| Formula | Symmetry | System | Functional | Remark | Substitution energy E<sub>sub</sub> [eV] |
|---|---|---|---|---|---|
| cubic Mn<sub>3</sub>SnC | #221 | boron dopant on a carbon site, 1 in 7 | DFT (PBEsol) | - | 0.29 |
| cubic CuBC<sub>4</sub>N<sub>4</sub> | #215 | gallium dopant on a nitrogen site, 1 in 16 | rMS-RPBEl | doubtful: it includes the strain energy of another functional's geometry | 3.83 |
| Cu3Au-type ScIr<sub>3</sub> | - | hafnium dopant on a scandium site, 1 in 8 | SOGGA11 | doubtful: it includes the strain energy of another functional's geometry | -0.94 |
| Ba3SrNb2O9 | P-3m1 | Cl substituting for O (6-fold site), 1 in 18 | DFT-LDA | doubtful: it includes the strain energy of another functional's geometry | 3.16 |
| rhombohedral LaNiCuGa | #160 | gold dopant on a nickel site, 1 in 8 | PET-OMat-S (machine-learned potential) | - | -0.15 |
| Ta2CN | P-6m2 | S substituting for C, 1 in 8 | HSE06 hybrid DFT | - | -1.31 |
| tetragonal ZrOTe | #129 | iodine dopant on a tellurium site, 1 in 8 | DFT (PBEsol) | doubtful: it includes the strain energy of another functional's geometry | -0.11 |
| tetragonal Rh<sub>2</sub>PtIn | #139 | cadmium dopant on an indium site, 1 in 8 | r2SCAN+rVV10+SOC | doubtful: it includes the strain energy of another functional's geometry | 0.84 |
| B2 FeSi | - | indium dopant on a silicon site, 1 in 16 | DFT (PBEsol) | - | 2.94 |
| trigonal Ge<sub>2</sub>BiInTe<sub>5</sub> | #156 | lead dopant on an indium site, 1 in 4 | MACE-MPA-0 (machine-learned potential) | doubtful: it includes the strain energy of another functional's geometry | 0.07 |
| 4H-SnS<sub>2</sub> | - | chromium dopant on a tin site, 1 in 8 | DFT-LDA | doubtful: it includes the strain energy of another functional's geometry | 0.21 |
| Ruddlesden–Popper Ba<sub>3</sub>Sn<sub>2</sub>O<sub>7</sub> | - | tantalum dopant on a tin site, 1 in 4 | r2SCAN meta-GGA | - | -3.21 |